At the RPBE//rev-vdW-DF2 level, the surface reaction BH3(ads) + Br(ads) → BH2(ads) + HBr(ads) on Mo(111) (remark: only an estimate, as no saddle converged) shows an activation barrier from the separately adsorbed reactants of 2.39 eV. According to ωB97X-D3(BJ), gaseous CH2Br⁻ (singlet, anion of: bromomethyl radical) has a Hirshfeld charge on the C atom of -0.51 e, a Hirshfeld charge on each H atom of -0.04 e and a Hirshfeld charge on the Br atom of -0.40 e. At the HSE06//r2SCAN+rVV10 level, the reaction HF(g) → HF(surface, split or whole) on anatase TiO2(001) bearing 4.7 terminal OH groups per nm², after uptake of 6.2 HF per nm² (1.28 nm² supercell) (remark: not checked against measurements; a rebuilt layer, which a real surface needn't reach) shows a mean reaction energy (from zero up to this coverage) of -1.00 eV and a mean reaction energy (from 4.7 per nm² up to this coverage) of -0.92 eV. At the r2SCAN on HSE06 geometries level, an Y atom occupying a Si lattice site in β-Si3N4 (charge +1, spin 1, about Cs symmetry, nucleus: Si with 4 N at 1.69 to 1.78 Å, 1.78 Å from the atom with the most spin) (remark: the isotropic part lacks core polarization) shows an isotropic ²⁹Si hyperfine coupling a of 19.0 MHz and an axial ²⁹Si hyperfine coupling b (A∥ = a + 2b) of -0.84 MHz. According to optB88-vdW//rev-vdW-DF2, AlH(CH3)2Cl* + RuCl3* → Al(CH3)2Cl* + RuHCl3* on RuAl(100) (Al termination) (remark: this method puts whole depositions too far uphill; a bond is so stretched that an adsorbate may be little more than its pieces) has a reaction energy (each species adsorbed separately) of -0.44 eV. According to HSE06 on r2SCAN geometries, an O atom (bonded to 4 Zn; 3.44 Å from the defect) at interstitial H (charge -1; as H on metal; nearest metals Zn at 1.7 Å, Zn at 1.9 Å, Zn at 2.3 Å, Zn at 2.6 Å and Zn at 3.1 Å) in amorphous In-Zn oxide (In:Zn = 1:5) (remark: such values missed their lab check; a learned potential made the glass; usually not the lowest form at this charge) has a quadrupole coupling C_Q of ¹⁷O of -2.14 MHz. According to r2SCAN with HSE06 band edges, a Cl atom occupying a N lattice site in Al7BN8 in #8 (chemically ordered alloy, host site 2a with 1 B/3 Al coordination, d_avg = 1.83 Å, in the growth limit that most favors the defect, μ_Cl = -2.2 eV and μ_N = -2.75 eV vs. the elements) (remark: a lower state may be missing; the host itself is unstable; the chemical potentials are unsure; not checked against measurements) has a formation energy with Fermi level at valence band top (charge +2) of -2.96 eV and a formation energy with Fermi level in mid gap of 2.12 eV. According to ωB97M-V//ωB97X-D3(BJ), the gas-phase dissociation SiH2FBr⁺ → SiHFBr⁺ + H (remark: not checked against measurements) has a dissociation energy at 0 K of 1.00 eV. According to PBEsol ΔSCF on r2SCAN+rVV10 geometries, an F atom (bonded to B; one of 3 alike) of intact adsorbed BF3 on low-cristobalite SiO2 (101) facet carrying trimethylsilyloxy groups at 2.4/nm² and OH at 2.4/nm² (at a coverage of 0.61/nm²) (remark: not checked against measurements; one of several forms of this termination) has a core-level F 1s binding-energy shift (relative to F bonded to B in gaseous BF3) of -3.25 eV. At the harmonic transition-state theory on optB88-vdW//rev-vdW-DF2 level, the reaction SiClN(C(CH3)(NCH(CH3)2))(CH(CH3)2)* → SiN(C(CH3)(NCH(CH3)2))(CH(CH3)2)* + Cl* on Si-terminated NiSi2(111) (remark: the same calculation in rev-vdW-DF2 missed its lab check on barriers) shows a log10 of the forward rate constant in s⁻¹ (200 °C) of 6.5, a log10 of the forward rate constant in s⁻¹ (300 °C) of 7.7, a log10 of the forward rate constant in s⁻¹ (400 °C) of 8.4 and a log10 of the backward rate constant in s⁻¹ (300 °C, per site at unit coverages) of 5.8. According to DFT-r2SCAN, an O atom (bonded to 2 In and 2 Zn; 3.96 Å from the defect) at an O vacancy (charge 0; the missing O was bonded to 2 In and 2 Zn; nearest metals In at 1.5 Å, Zn at 2.3 Å, In at 2.3 Å, Zn at 3.3 Å and Ga at 3.4 Å) in reduced-density amorphous InGaZnO4 (ρ = 5.24 g cm⁻³) (remark: such values missed their lab check; a learned potential made the glass) has a quadrupole coupling C_Q of ¹⁷O of 4.31 MHz and a field-gradient asymmetry η of 0.37. At the DFT-PBEsol level, the band of the antisymmetric C-H stretch of CH3 bonded to N (the higher in wavenumber of 2 such; 2 modes per cell) at the reacting site after the step O-H* + SiMe2(NMe2)2 → O-SiMe2(NMe2)* + HNMe2 on hydroxyl-terminated α-Al2O3(0001) (15.3 μ-OH/nm²) (1.4 nm² surface cell) (remark: the product may have lower forms) shows a mean length of the stretching bonds of 1.103 Å. At the r2SCAN+rVV10 level, MoCl5 adsorbed on a full inhibitor layer of 1-hexyne (bound by BuCCH → C6H9* + ½ H2; 5.6 per nm²), less one molecule per cell, on clean (100)-oriented TiN surface (surface cell area 1.78 nm²) (remark: the adsorbed precursor is ionized, so this holds only at about one per cell) shows a shortest distance from the molecule's Cl to an inhibitor's H of 2.76 Å, a height of the precursor's Mo above the undisturbed layer's top heavy atom of 0.9 Å and a net Bader charge of the adsorbed molecule of -0.70 e. According to rev-vdW-DF2, an ordered monolayer of the phosphonic acid C6H6F9O3P (R-PO(OH)2 → RPO3H* + ½ H2, R = 1H,1H,2H,2H-perfluorohexyl) on bare W(110) (remark: this kind of calculation missed its lab check) has a packing density with the lowest energy per molecule (out of 2.36, 2.83 and 3.54) of 3.54 molecules/nm². At the RPBE on r2SCAN geometries level, amorphous Ti35Al15N50 with one Ti atom replaced by Rh (averaged over sites) (remark: not checked against measurements; a learned potential made the glass) shows a substitution energy (against bulk Rh and bulk Ti) of 2.77 eV. At the ωB97M-V//ωB97X-D3(BJ) level, the gas-phase dissociative electron attachment e⁻ + Si(SiMe3)F3 → SiF3⁻ + SiMe3 (remark: not checked against measurements) shows a thermochemical threshold energy at 0 K of 1.29 eV. At the optB88-vdW//rev-vdW-DF2 level, NH3(a) → NH2(a) + H(a) on the Ru(10-15) surface with a preadsorbed oxygen density of 8.9 atoms/nm² (supercell area of 1.35 nm²) (remark: the same calculation in rev-vdW-DF2 missed its lab check on clean surfaces' barriers; the layer rearranges into a higher form than its reference, and a lower one may exist; the barrier may be too high, as the path starts above the reactants' lowest state; the search may have missed a lower arrangement of the layer) shows an activation barrier from the adsorbed reactant of 1.72 eV and a reverse activation barrier from the separately adsorbed products of 1.06 eV. At the HSE06 on r2SCAN geometries level, 4H-SiC (P63mc) with Ga on 6.25% of the C sites (3.0×10²¹ cm⁻³) (periodic array of neutral dopants, site beside 4 Si (hexagonal), at the undoped r2SCAN lattice, site symmetry 3m, no spin-orbit coupling) (remark: not checked against measurements; another form is close in energy, and other methods may prefer it; the valence band edge is ill-defined) shows a calculated mean energy of the lowest minority-spin Ga p level in the gap (above the valence band edge) of 0.31 eV, a calculated bottom of the lowest minority-spin Ga p level in the gap (above the valence band edge) of -0.080 eV, a calculated top of the lowest minority-spin Ga p level in the gap (above the valence band edge) of 0.56 eV, a filling of the lowest minority-spin Ga p level in the gap of 100 % and a share on Ga of the lowest minority-spin Ga p level in the gap of 30 %. According to a collision-limit estimate on r2SCAN-D4//PBE0-D3(BJ), the gas-phase reaction Zn(acac)2(NHMe2) → Zn(acac)2 + HNMe2 (acac: acetylacetonato) (remark: not checked against measurements; at the collision or kT/h limit) has a log10 of an upper bound on the high-pressure rate constant in s⁻¹ (400 °C) of 13.1. According to DFT-r2SCAN, Fd-3m Si_(1−x)In_x with x = 1.85% (9.2×10²⁰ substitutional In atoms per cm³) (neutral dopants in a periodic supercell, undoped r2SCAN lattice parameters) (remark: not checked against measurements) has a change from spin-orbit coupling in the Fermi level's depth in the band (undoped host with as many holes in rigid bands) of 0.015 eV. At the DFT-r2SCAN level, the F-43m SiGe host with aluminum incorporated at 3.12% of the germanium lattice positions (7.3×10²⁰ cm⁻³) (ordered alloy supercell, periodic charge-neutral doping, pristine r2SCAN lattice constants, SOC not included) (remark: the same calculation in HSE06 missed its lab check) shows a calculated change in the band gap (undoped host with as many holes in jellium) of 0.016 eV, an optical effective mass (undoped host with as many holes in jellium) of 0.318 m_e and a unscreened plasma energy (undoped host with as many holes in jellium) of 1.78 eV. At the ωB97M-V/C-PCM//B3LYP-D4 level, the aqueous cleavage of the Si-Si bond of Si(OH)2F-SiH3 (a cluster model of silicon) by F⁻ (3 further explicit waters, etchant at 1 mol/L, associative path) (remark: this method missed its lab check) shows a Gibbs energy barrier at 25 °C (largest rise from the reactants or any minimum reached first) of 45.5 kJ/mol and a log10 of the Eyring rate per bond in s⁻¹ (25 °C, 1 mol/L of etchant) of 4.8. According to HSE06//r2SCAN+rVV10, the reaction HCl(g) → HCl(surface, split or whole) on initially bare amorphous HfO2, after adsorbing 10.0 HCl per nm² (1.20 nm² cell) (remark: not checked against measurements; a rebuilt layer, which a real surface needn't reach; one patch of a glass that a learned potential made) has a mean reaction energy (from zero up to this coverage) of -0.90 eV and a mean reaction energy (from 7.5 per nm² up to this coverage) of -0.32 eV. According to rev-vdW-DF2, B migration (outward) at TaSi2(10-12) (Si termination) (1.0 B/nm², subsurface (≤ 2.15 Å deep) → surface, most stable site of each) (remark: not checked against measurements) has an overall barrier (without zero-point energy) of 0.98 eV, a zero-point correction to the barrier of -0.03 eV and a rate prefactor (300 °C) of 8e+12 s⁻¹. At the RPBE//rev-vdW-DF2 level, HCHO adsorbed on Ir(111) precovered with 3.9 CH per nm² (1.03 nm² cell) (remark: the same calculation in rev-vdW-DF2 missed its lab check on clean surfaces) shows an adsorption energy (negative if bound) of -0.05 eV. At the B3LYP-D4/C-PCM with no outer waters level, the aqueous [Au(C2H8NO)(OH)(H2O)2]³⁺ ion (square planar, singlet, ligand bound by 1 amine N, protonated at alcohol O ×2; ligand, in any protonation state: ethanolamine) (remark: a structure keeps a stray imaginary mode) shows a bond length from Au to the ligand's amine N of 2.031 Å, a bond length from Au to hydroxide of 1.975 Å, a shortest bond length from Au to water of 2.050 Å and a longest bond length from Au to water of 2.060 Å. At the r2SCAN with half a core hole level, an O atom (neighbours Ga at 1.82 Å (which has 4 O), Ga at 1.83 Å (4 O), Ga at 1.85 Å (4 O)) in a-Ga2O3 (non-defective cell, melt-quench realization 3, spectrum broadened by 1 eV, photon energies calibrated using the experimental ZnO peak) (remark: not checked against measurements; a learned potential made the glass) shows a peak cross-section of the O K-edge absorption (the only peak) of 1.79 Mb. At the CCSD(T)//ωB97X-D3(BJ) level, electron-attachment-induced H2O loss from gas-phase GeCl2(OH2) giving GeCl2⁻ (remark: not checked against measurements) shows a thermochemical threshold energy at 0 K of -0.94 eV. At the r2SCAN+rVV10 level, an m-Hf0.5Zr0.5O2 (111) slab in vacuum (P21/c, 8 cation layers) (Hf/Zr/Hf/Zr plane sequence, 4 O replaced per side per 49 Å² cell, with 2 F for every O removed) (remark: not checked against measurements) shows a surface stress along the cell's 7.29 Å edge (positive if tensile) of -0.12 N/m, a surface stress perpendicular to the cell's 7.29 Å edge (positive if tensile) of 1.73 N/m and a magnitude of the shear surface stress along the cell's 7.29 Å edge of 0.87 N/m. At the ωB97M-V//ωB97X-D3(BJ) level, gaseous FeS (name: iron monosulfide) (remark: the triplet is spin-contaminated, so the true gap may differ much) shows an electronic energy of the triplet relative to the quintet of 0.52 eV. According to RPBE//r2SCAN+rVV10, the reaction O-H* + HfCp(NMe2)3 → O-Hf(C5H5)(NMe2)2* + HNMe2 (first ligand exchange) on hydroxylated monoclinic ZrO2(001), with 7.5 bridging OH per nm² (cell area 1.07 nm²) (remark: not checked against measurements; includes a rearrangement after desorption) has a desorption energy of the gaseous product of -0.18 eV. At the rev-vdW-DF2 level, SiIOCH3 adsorbed on Si-terminated NbSi2(10-12) (remark: the surface itself rearranges; some starts fell apart, so it may be short-lived) shows a Si-I bond length within the adsorbate of 2.51 Å.